Simulation summary

r²SCAN predicts that DyGa3Ge3 in R3 (temperature: 300, doping: 21) (remark: 4f levels left out) has a m*_cond (n-type, n = 10²¹ cm⁻³, T = 300 K) of 0.41 m_e, an n-type Fermi surface complexity factor Nv*K* (10²¹ cm⁻³, 300 K) of 4.8 and a two-signed thermopower at 300 K of 0 uV/K.